Calculated properties

* aqueous cleavage of the Ge-N bond of Ge(OH)3-NHGeH3 (a cluster model of germanium oxynitride) by HF, 3 further explicit waters, etchant at 1 mol/L, associative path: ωB97M-V/C-PCM//B3LYP-D4 (remark: this method missed its lab check; the change with temperature is unreliable) common logarithm of the transition-state theory (TST) rate per bond per second in 1 molar etchant at 80 °C 6.5
* α-germanium telluride (R3m), boron dopant on a germanium site (B_Ge): r2SCAN+rVV10 with HSE06 band edges (remark: a charge may not be stable; this method missed its lab check) lower limit of the stable charge states -1 e
* polar orthorhombic ZrO₂ with Ce substituting for 6.25% of the cations, (001) film at +1% biaxial strain, one quasi-random Zr30Ce2O64 cell, uniform polarization reversal with oxygen crossing the cation planes, through Pbcm: DFT-r2SCAN (remark: the same calculation in r2SCAN+rVV10 missed its lab check; real films switch at far lower fields) intrinsic coercive field from the maximum slope of the switching path, forward 14.2 MV/cm, Ec (intrinsic, max. path slope, backward) 14.3 MV/cm
* CH₂CHCHC on the γ-TiAl(110) surface terminated by Al: optB88-vdW//rev-vdW-DF2 (remark: the same calculation in rev-vdW-DF2 missed its lab check) formation energy w.r.t. CH₄(g) + H₂(g) 3.86 eV